| crystal | symmetry | case | method | result |
|---|---|---|---|---|
| rhombohedral SrNiAl2 | R-3m, #166 | Ga-for-Al substitution, 1 out of 16 | PBEsol | density of states within about 0.4 eV of the Fermi level 0.675 states/eV per atom |
| tetragonal YZrBi | I4/mmm, #139 | - | LDA | density of states within about 0.4 eV of the Fermi level 0.974 states/eV per atom |
| orthorhombic La2GaSi3 | Fmmm, #69 | - | PBEsol | density of states within about 0.4 eV of the Fermi level 0.591 states/eV per atom |
| rhombohedral Ta6C3N | R3, #146 | Ge-for-C substitution (site 3 of 3), 1 out of 12 | OFR2 | density of states within about 0.4 eV of the Fermi level 0.382 states/eV per atom |
| Mg3Zr2Ga3 | Pmmm | - | v2-sregTM | density of states within about 0.4 eV of the Fermi level 0.351 states/eV per atom |
| tetragonal NbRu2Ni | P4/mmm, #123 | Zr-for-Nb substitution, 1 out of 8 | HSE06 | density of states within about 0.4 eV of the Fermi level 0.587 states/eV per atom |
| hexagonal ScHfPt4In2 | P-6m2, #187 | Ti-for-Hf substitution, 1 out of 4 | r2SCAN+SOC | density of states within about 0.4 eV of the Fermi level 0.505 states/eV per atom |
| orthorhombic PdAgO3 | Cmmm, #65 | S-for-O substitution (3-fold site), 1 out of 18 | r2SCAN+rVV10 | density of states within about 0.4 eV of the Fermi level 0.365 states/eV per atom |
| monoclinic Sn3Ge8Si3 | Cm, #8 | - | optB88-vdW | density of states within about 0.4 eV of the Fermi level 0.082 states/eV per atom |
| Sc8AsP3Se4 | R-3m | - | r²SCAN | density of states within about 0.4 eV of the Fermi level 0.391 states/eV per atom; energy of mixing from Sc2AsSe and Sc2PSe in the R-3m structure 1.600 meV/atom |
| cubic Ag7Cu | Fm-3m, #225 | - | HISS | density of states within about 0.4 eV of the Fermi level 0.220 states/eV per atom |
| triclinic In2Al4N3P3 | P1, #1 | Cd-for-In substitution (site 1 of 2), 1 out of 4 | r²SCAN | density of states within about 0.4 eV of the Fermi level 0.122 states/eV per atom |
| orthorhombic MgYHgIn | Imm2, #44 | - | LDA | density of states within about 0.4 eV of the Fermi level 0.330 states/eV per atom |
| monoclinic Ag9Cu9Al16In2 | Cm, #8 | closely spaced dopants | r2SCAN+rVV10 | density of states within about 0.4 eV of the Fermi level 0.283 states/eV per atom |
| monoclinic SrWGaO5 | C2/c, #15 | - | rMS-RPBEl | density of states within about 0.4 eV of the Fermi level 0.339 states/eV per atom |
| tetragonal VMo5Ge2 | P-4m2, #115 | neutral O interstitial, 32-atom host supercell | PBEsol | density of states within about 0.4 eV of the Fermi level 0.514 states/eV per atom |